| crystal | symmetry | system | method | remark | result |
|---|---|---|---|---|---|
| LaY2Co4Ga2 | C2/m | +2.25% uniaxial strain along [001] | r2SCAN meta-GGA | - | a-axis lattice constant 10.19 Å; lattice parameter b 4.163 Å; unit-cell edge length c 8.185 Å; density 6.764 g/cm^3; mean nearest-neighbour (NN) spacing 2.559 Å; minimum first-shell coordination distance d_min of La 2.681 Å |
| Ni5CuAl4 | P4/mmm | - | vdW-DF-cx | doubtful: it includes the strain energy of another functional's geometry | formation enthalpy -0.54 eV/atom |
| Li2HgBr4 | Ama2 | - | DFT (PBEsol) | - | volume 27.8 Å^3/atom |
| Zr4Te5S3 | Cm | - | r2SCAN+D3(BJ) | - | volume 28.4 Å^3/atom |
| ZrMoNi2Si4 | P4mm | - | DFT (PBEsol) | - | density of states within about 0.2 eV of the Fermi energy 0.707 states/eV per atom |
| Sb2Se5 | C2/m | - | rev-vdW-DF2 | - | density 5.388 g/cm^3; mean nearest-neighbour (NN) spacing 2.654 Å; a-axis lattice constant 13.26 Å; lattice parameter b 3.866 Å; unit-cell edge length c 8.711 Å; conventional unit-cell parameter β 118.2 deg |
| GdAsO4 | I41/a | - | HSE06 hybrid DFT | - | largest single-site spin moment (m_max) 6.902 μB |
| SrCu3 | R-3m | - | HSE12s | - | volume 21.0 Å^3/atom |